MACE-MPA-0 (machine-learned potential) predicts that the (100) surface of RbBaBr3 in Pmmn (7.3 Å film) has a surface energy γ of 0.21 J/m2.